ωB97M-V//ωB97X-D3(BJ) gives gaseous MoCpMe(CO)3 (name: tricarbonyl(cyclopentadienyl)(methyl)molybdenum) a Mo(4d) character of the attached electron's orbital in the anion's rearranged structure of 64 %, a C(2p) character of the attached electron's orbital in the anion's rearranged structure of 20 % and an O(2p) character of the attached electron's orbital in the anion's rearranged structure of 10 %.